{"formula": "Ag2BiSb", "sg": "Pmma, #51", "case": "(1,1) superlattice", "xc": "BLYP", "enthalpy of formation [eV per atom]": 0.17}
{"formula": "MgAsP", "sg": "C222, #21", "case": "(2,2) superlattice", "xc": "HSE", "enthalpy of formation [eV per atom]": -0.42}
{"formula": "Ta3Ti3WIr5", "sg": "Cmm2, #35", "case": "(1,1) superlattice", "xc": "GGA-PBEsol", "mean atomic volume [A^3/atom]": 15.3}
{"formula": "TiNiPt2Ga2", "sg": "Amm2, #38", "xc": "r²SCAN", "density of states N(E) averaged over approximately EF ± 0.4 eV [states/eV per atom]": 0.627}
{"formula": "Heusler MnCo2Sn", "xc": "HSE12s", "computed VBM–CBM gap [eV]": 0.00}
{"formula": "LaSc3As2P2", "sg": "Cmmm", "case": "1 + 1 superlattice", "xc": "rSCAN", "density of states N(E) averaged over approximately EF ± 0.4 eV [states/eV per atom]": 0.117}
{"formula": "ScPtPdZn", "sg": "I-4m2", "xc": "MACE-MPA-0 (machine-learned potential)", "mean atomic volume [A^3/atom]": 16.1}
{"formula": "NiIr2Si2", "sg": "P-3m1", "xc": "MACE-MPA-0 (machine-learned potential)", "enthalpy of formation [eV per atom]": -0.53}